Calculated properties

At the DFT (LDA) level, trigonal Sn2CuAu (P-3m1) (-1.5% uniaxial strain along [0001]) shows a volume of 20 Å³ per atom.
At the AM05 level, rhombohedral GeSi2N4 (R3m) shows a hole mass (harmonic mean over directions) of 0.862 m_e.
According to DFT-PBE, ErCr6Pb6 (Cmmm) has a volume of 21 Å³ per atom.
At the DFT-PBE level, trigonal ordered In0.5Al0.5P0.5Sb0.5 (P3m1) (-2% biaxial strain in the (11-20) plane) shows a volume of 27 Å³ per atom.
According to DFT-PBEsol, orthorhombic SnCdCu2Te2S2 (Fmm2) (+1% biaxial strain in the (001) plane) has an energy relative to the unstrained cell of 0.992 meV/atom and a mean in-plane stress, positive in tension of 0.634 GPa.
According to DFT-PBE, Ca2PI (R-3m) (+2.4% uniaxial strain along [11-20]) (remark: without LO-TO splitting) has a top optical phonon of 249 cm⁻¹.
At the LDA (VWN) level, hexagonal gallium(III) nitride (P63/mmc) shows a calculated band gap of 1.2 eV. Measurements on GaN (hexagonal) find a band gap of 3.4 eV (298 K, direct, approximate).
At the PBE+D3(BJ) level, trigonal ordered AlTe0.25Se0.5S0.25 (P31m) shows a density of 3.477 g/cm³, a mean distance to the nearest neighbour of 2.431 Å, a lattice constant a of 6.511 Å and a lattice constant c of 16.61 Å.